Calculated properties

protonolysis channel of the gas-phase Co(CH₂CHCH₂)(CO)₃ + (CH₃)₃CNH₂ reaction leading to Co((CH₃)₃CNH)(CO)₃ + CH₃CHCH₂ by PW6B95-D3(BJ)//ωB97X-D3(BJ) (remark: the same calculation in ωB97M-V missed its lab check on activation energies) -> activation enthalpy at 298 K (from separated reactants, singlet path) 109.8 kJ/mol
the gas-phase protolysis Ir(EtCp)(CO)2 + HCOOH → Ir(HCOO)(CO)2 + EtCpH, EtCpH: 1-ethylcyclopentadiene by r2SCAN-D4//ωB97X-D3(BJ) (remark: the same calculation in ωB97M-V missed its lab check on activation energies; part of the path wasn't followed, so the barrier may be higher) -> activation enthalpy at 298 K (from separated reactants, singlet path) 57.6 kJ/mol